DFT results

* ordered In$_{0.5}$Al$_{0.5}$P in #122, ε$_{biax}$ = +3% in the (001) plane: LDA lowest optical phonon at the zone centre (negative if imaginary) 83.64 cm⁻¹
* CoPd$_{3}$ in #123: r2SCAN (remark: without LO-TO splitting) highest zone-center phonon frequency 242 cm⁻¹
* PtPdSe4 in C2/m, -1.5% biaxial strain in the (100) plane: r²SCAN+D3(BJ) lattice constant a 12.07 Å, lattice constant b 3.688 Å, lattice constant c 6.387 Å, density 8.485 g/cm³, mean distance to the nearest neighbour 2.501 Å, shortest distance from Pt to its first shell of neighbours 2.497 Å
* Pt$_{4}$Au in #12: r²SCAN+SOC formation energy 0.0 eV per atom
* CaPtFeSi$_{2}$ in #119: PBEsol density of states within about 0.2 eV of the Fermi level 0.430 states/eV per atom, shear modulus (Hill average) 84.20 GPa, Young's modulus (Hill average) 209.0 GPa, elastic constant C11 243.3 GPa, elastic constant C12 93.01 GPa, elastic constant C13 79.31 GPa
* LaPt$_{2}$Al$_{2}$ in #139: r2SCAN volume 20 Å³ per atom
* MgMnTeO$_{6}$ in #149: LDA+U (remark: not the ground state) volume 10 Å³ per atom
* Cs2TaSBr5 in I4mm: DD-r²SCANH computed band gap 4.2 eV